Computed values

Calculations on a wurtzite Al$_{0.67}$Sc$_{0.33}$N(0001) thin-film capacitor with its top and bottom Al(111) electrodes shorted together (8 cation planes thick, ordered alloy with zigzag chains of the rarer cation, fcc Al strained to fit the film, abrupt single-domain model, with 1 N added for each outermost cation at its top interface, polarized toward the top interface, at the interface that the polarization points toward) with r2SCAN+rVV10 (remark: not checked against measurements; an electrode reconstructed) yield an areal density of contacts from the film's Sc to the electrode's Al of 10.9 per nm², a shortest length of contacts from the film's Sc to the electrode's Al of 2.90 Å and a mean length of contacts from the film's Sc to the electrode's Al of 3.16 Å.